First-principles data

BEEF-vdW run on Hf3NbMn4 (Pmmm) finished: DOS near E_F (about ±0.2 eV) = 1.057 states/eV per atom
DFT-LDA run on Co4ZnGa3 (R-3m, No. 166) finished: DOS near E_F (about ±0.2 eV) = 0.347 states/eV per atom
HSE12s run on ScPd2Ga4 (R-3m, No. 166), -2% uniaxial strain along [11-20] finished: DOS near E_F (about ±0.2 eV) = 0.296 states/eV per atom, energy difference ΔE with respect to the unstrained lattice = 2.216 meV per atom, uniaxial stress σ (positive in tension) = -2.158 GPa
MS0 run on SrPd2GeP (I4mm, No. 107) finished: DOS near E_F (about ±0.2 eV) = 0.435 states/eV per atom
r2SCAN+SOC run on La2Ni4GeSb3 (P-4m2, No. 115) (remark: doubtful) finished: DOS near E_F (about ±0.2 eV) = 0.469 states/eV per atom
mBEEF run on Ca2Pd3AgGa4 (P-4m2, No. 115), -0.5% biaxial strain in the (001) plane finished: DOS near E_F (about ±0.2 eV) = 0.483 states/eV per atom
GGA-PBEsol run on Fe2Rh3Pt2Ni (Amm2, No. 38) finished: DOS near E_F (about ±0.2 eV) = 1.428 states/eV per atom, spin polarization ratio near the Fermi energy = 4.27 %, highest spin moment of any atom = 2.479 μ_B
GGA-PBEsol run on ErTiSi (P4/nmm), +1.6% biaxial strain in the (110) plane (remark: doubtful: the cells may be in different spin or electronic states, so their differences needn't come from the stated change) finished: DOS near E_F (about ±0.2 eV) = 2.592 states/eV per atom, spin polarization ratio near the Fermi energy = -64.68 %, energy difference ΔE with respect to the unstrained lattice = -9.024 meV per atom